Calculated properties

hydroxylated α-cristobalite SiO₂(101) (single silanols, 4.9 OH/nm²), band of the antisymmetric Mo-Cl stretch of Cl bonded to Mo (the lower in wavenumber of 2 such; one mode per cell) at the reacting site before the step O-MoCl4* + H2O + H2O → O-MoCl3(OH)* + HCl + H2O (earlier: MoCl5 binds at O-H and loses Cl as HCl), 1.6 nm² cell; r2SCAN+rVV10 (remark: such values missed their lab check in r2SCAN+rVV10; less sure, as it couples to atoms that were held); harmonic wavenumber: 376 cm-1
fully H-covered Si(111) surface (one terminal H per first-layer Si), band of the rock of CH2 bonded to C and N (mixed with the rock of CH3 bonded to C; 3 modes per cell) at the reacting site after the step Si-H* + Hf(NEtMe)4 → Si-Hf(NEtMe)3* + HNEtMe, 1.2 nm² cell; rev-vdW-DF2 (remark: the product may have lower forms); intensity-weighted band center in the harmonic approximation: 770 cm-1